DFT-PBE gives NaCl-type ThN a formation enthalpy of -1.54 eV/atom. When ThN (Fm-3m) is measured, the formation enthalpy is -93.5 kcal/mol (single crystal, 298 K). r2SCAN+rVV10 gives rhombohedral Th4LiSb2Te3 (R-3m) a formation enthalpy of -1.19 eV/atom.